Formula  Symmetry  System  Functional  Remark  Result  experiment
TiSi  Cmmm  (010) surface, 10.3 Å film  r2SCAN+rVV10  -  density of states within about 0.2 eV of the Fermi level 0.629 states/eV per atom  -
β-iron tetraphosphide(001) surface  -  slab thickness = 8.2 Å  LDA  doubtful: it includes the strain energy of another functional's geometry  surface energy 1.25 J/m2  -
RbNaH2O2  Pm, No. 6  Cs_Rb center, 1 of 6 replaced  PBE+D3  doubtful: it includes the strain energy of another functional's geometry  substitution energy 0.12 eV  -
MgZnO2  Pmma, No. 51  Mn_Zn center, 1 of 8 replaced  optB88-vdW  doubtful: it includes the strain energy of another functional's geometry  substitution energy 0.34 eV  -
InGaNAs  P3m1  neutral N vacancy, 36-atom cell  LDA  -  density of states within about 0.4 eV of the Fermi level 0.157 states/eV per atom  -
indium monobismuthide(001) surface  P4/nmm, No. 129  slab thickness = 4.9 Å  PBE  -  surface energy 0.22 J/m2  -
Hf3ZrC2N2  Pmm2, No. 25  V_N^0 center (next to 6 Hf), simulation box of 32 atoms  vdW-DF-cx  -  density of states within about 0.4 eV of the Fermi level 0.227 states/eV per atom  -
rock salt lanthanum monoantimonide  -  -  PBE  -  lattice constant a 6.549 Å; density 6.165 g/cm³; mean distance to the nearest neighbour 3.274 Å; shortest distance between two atoms 3.274 Å  a = 6.488 Å (NaCl type)
orthorhombic iridium monosilicide  -  As_Si center, 1 of 16 replaced  PBE  doubtful  density of states within about 0.4 eV of the Fermi level 0.380 states/eV per atom  -
gallium monotelluride  R3m, No. 160  2D form, 1-layer-thick film  r2SCAN+D3(BJ)  -  cleavage energy 0.25 J/m2  -
Ge3C  R3m  (11-20) surface, 5.5 Å film  r2SCAN  -  work function 4.76 eV  -
awaruite (FeNi3)  -  (111) slab, slab thickness = 4.0 Å  PBEsol  -  net moment 1.16 μB/atom  -
InBr  Cmcm  sheet, 1 layer  vdW-DF2  -  electron affinity 2.69 eV  -
Ba2CuO2Cl  R-3m, No. 166  V_Cl^0 center, 24-atom cell, μi = μi(pure element)  r2SCAN  doubtful: it includes the strain energy of another functional's geometry  defect formation energy 4.87 eV  -
YAgF4  R-3m, No. 166  -  LDA  -  theoretical widest gap near the Fermi level 2.094 eV; theoretical gap between filled and empty levels 2.094 eV  -
In3AsSb2  P3m1, No. 156  V_In^0 center (next to 3 As and 1 Sb), simulation box of 24 atoms  revPBE  doubtful  density of states within about 0.4 eV of the Fermi level 0.380 states/eV per atom  -
InGaAl2P4  Pm, No. 6  -  MACE-MPA-0 (machine-learned potential)  -  energy of formation -0.45 eV/atom  -
LaCeO3  P3m1, No. 156  V_La^0 center, simulation box of 30 atoms  PBEsol  -  net spin moment of the cell 3 μB; largest spin moment on one atom 0.508 μB  -
LiBiSeTe(100) surface  Pmn21, No. 31  slab thickness = 8.9 Å  LDA  -  electron affinity 4.49 eV  -
potassium fluoride(110) surface  Fm-3m, No. 225  slab thickness = 11.3 Å  PBEsol  -  ionization energy 5.64 eV  KF (Fm-3m): ionisation energy = 10.44 eV (photoelectric threshold)
Ga2SeS(100) surface  Pmn21, No. 31  slab thickness = 5.6 Å  HSE06@PBE  -  theoretical band gap 0.98 eV  -
Na2SrCdSb2  Pmc21, No. 26  -  HSE06@PBE  -  theoretical widest gap near the Fermi level 0.730 eV; theoretical gap between filled and empty levels 0.730 eV  -
WTiC2(10-10) surface  R-3m, No. 166  slab thickness = 4.4 Å  PBE  -  work function 4.51 eV  -
epsilon-tungsten hemicarbide  -  S_C center (site 1 of 2), 1 of 9 replaced  vdW-DF-C09  doubtful: it includes the strain energy of another functional's geometry  substitution energy 1.99 eV  -